Simulation summary

| Compound | Space group | Case | Functional | Remark | Cleavage energy Ecl [J/m²] |
|---|---|---|---|---|---|
| Nb₃MoS₈ | #160 | two-dimensional structure, 2 ML | PBE+D3(BJ) | - | 0.60 |
| InGaS₂ | #160 | two-dimensional structure, 4 ML | PBE+D3(BJ) | - | 0.32 |
| SnCuS2 | P4mm | sheet, 1 layer | rev-vdW-DF2 | doubtful | 0.48 |
| Hf2ZrSe6 | C2/m | sheet, 2 layers | PBE+D3(BJ) | doubtful | 0.54 |
| YCI | #12 | two-dimensional structure, layer count 1 | PBE+D3(BJ) | - | 0.28 |
| SnTe | #166 | two-dimensional structure, layer count 1 | rev-vdW-DF2 | - | 0.28 |
| Ga₂TeSe | #8 | two-dimensional structure, 2 ML | MACE-MPA-0+D3(BJ) (machine-learned potential) | - | 0.34 |
| Bi₃SbSeTe₅ | #8 | two-dimensional structure, layer count 1 | rVV10 | - | 0.42 |
| LiOH | P4/nmm | sheet, 3 layers | r2SCAN+D3(BJ) | - | 0.46 |
| Janus SnSSe | P3m1 | sheet, 3 layers | PBE+D3(BJ) | - | 0.36 |
| BiTeI | #156 | two-dimensional structure, 3 ML | PET-OMAD-S+D3(BJ) (machine-learned potential) | - | 0.53 |
| TiSn₂S₄Se₂ | #8 | two-dimensional structure, 2 ML | PBE+D3(BJ) | - | 0.38 |